DFT results

| Formula | Space group | Method | Result |
|---|---|---|---|
| Mn2AsO2(PO4) | Pnma | r²SCAN+U | highest magnetic moment on any atom 4.10 μ_B; magnetisation μ0M 0.00 T; energy by which FM order is favored over the best competing order -6 meV per magnetic atom |
| Ti3Ta2C4 | P-3m1 | DFT-r2SCAN | mean atomic volume 11.4 Å³ per atom |